DFT results

Calculations on HfCl4 adsorbed on a full inhibitor layer of aniline (bound by aniline → aniline*; 3.3 per nm²), less one molecule per cell, on amorphous HfO2 with 6.7 × 10¹⁴ F atoms/cm² (1.19 nm² cell) with transition-state theory on ωB97M-V//r2SCAN+rVV10 (remark: not checked against measurements; it binds more strongly between the inhibitors; one patch of a glass that a learned potential made; the slab has a lower form; with estimated vibrations) yield an Ea(molecular desorption, 250 °C) in the Arrhenius rate law of 1.47 eV, a common logarithm of k_des in s⁻¹ for the molecularly adsorbed species leaving intact at 150 °C of 0.4, a common logarithm of k_des in s⁻¹ for the molecularly adsorbed species leaving intact at 250 °C of 3.8 and a common logarithm of k_des in s⁻¹ for the molecularly adsorbed species leaving intact at 350 °C of 6.0.
Calculations on the reaction O-H* + Ru(EtCp)2 → O-Ru(EtCp)* + EtCpH (Ru(EtCp)2 = bis(ethylcyclopentadienyl)ruthenium) at a full inhibitor layer of 1,3-dimethylimidazol-2-ylidene (bound by IMe + H* → C5H9N2*; 0.7 per nm²) on amorphous SiO2 with 4.1 OH per nm² (1.45 nm² cell, gas at 10 Pa) with transition-state theory on optB88-vdW//r2SCAN+rVV10 (remark: not checked against measurements; one patch of a glass that a learned potential made; the slab has a lower form; with estimated vibrations) yield a log10 k_des (k_des in s⁻¹) for the gaseous product at 250 °C of 3.7.
With transition-state theory on optB88-vdW//r2SCAN+rVV10, we obtain for MoCl5 adsorbed on a full inhibitor layer of octylphosphonic acid (bound by OctPO3H2 → PC8H18O3* + ½ H2; 5.4 per nm²), less one molecule per cell, on bare W(110) (1.48 nm² cell, gas at 10 Pa) (remark: not checked against measurements; the adsorbed precursor is ionized, so this holds only at about one per cell; the reference layer relaxed to a lower form; with estimated vibrations) a log10 of the equilibrium fractional coverage by the intact molecule at 400 °C, ignoring reactions of -1.7.
Calculations on Mo(CO)6 adsorbed on a full inhibitor layer of butyltrihydroxysilane (bound by Si(nBu)(OH)3 → SiC4H11O3* + ½ H2; 5.6 per nm²), less one molecule per cell, on bare TiN(100) (1.78 nm² cell) with r2SCAN+rVV10 (remark: not checked against measurements; its electronic state is in doubt) yield a molecular ΔE_ads (negative for binding) of -0.63 eV.
Calculations on the reaction Ru(tmm)(CO)3 → C7H5O3Ru* + H* (by C-H scission; Ru(tmm)(CO)3 = tricarbonyl(trimethylenemethane)ruthenium) at a full inhibitor layer of diethyl disulfide (bound by Et2S2 → 2 C2H5S*; 2.5 per nm²) on clean Ru(0001) surface (1.57 nm² cell) with rev-vdW-DF2//r2SCAN+rVV10 (remark: not checked against measurements; an unconfirmed saddle; the inhibitors move aside, over an unknown barrier) yield an apparent barrier (transition state vs. separated reactants) of 0.78 eV, an activation barrier from the adsorbed state of 1.14 eV and a transition-state destabilization by the inhibitor (positive if raised), inhibited minus uninhibited surface at their respective best sites of 3.82 eV.